InGaZnO4 in the amorphous phase, O atom (bonded to 2 In, 1 Ga and 1 Zn; 2.77 Å from the defect) at an O vacancy holding one H (charge +1; as H on metal; the missing O was bonded to 3 In; nearest metals In at 2.0 Å, In at 2.1 Å, In at 2.3 Å, Zn at 3.1 Å and In at 3.1 Å) / DFT (r2SCAN) (remark: not checked against measurements; a learned potential made the glass; without the cell's charged background, about 0.2 eV higher per unit of positive charge; with the core hole its sign may differ) / initial-state O 1s core-level shift (CLS) from the mean O binding energy in the defect-free film 0.36 eV / defect-induced initial-state shift in the O 1s binding energy of the same atom 0.01 eV